Calculated properties

Within DFT (LDA), the IrNiGeSi(110) surface (Pmm2) (slab thickness = 4.5 Å) is found to have a work function Φ of 5.2 eV.

Within GFN1-xTB (tight binding), the V_Se^{0} defect (site 1 of 4) in TaWMo2Se8 (Pmm2) (24-site supercell) is found to have an electronic density of states near the Fermi level (within about 0.4 eV) of 0.318 states/eV per atom.

Within rigid-ion Morse (force field), Ba2TiSnO6 (Fm-3m) is found to have an average volume per atom of 13 Å³/atom.

Within DFT-PBE, the Co_Ir defect in IrPt3Si4 (Pm) (1/4 substitution) is found to have an electronic density of states near the Fermi level (within about 0.4 eV) of 0.241 states/eV per atom.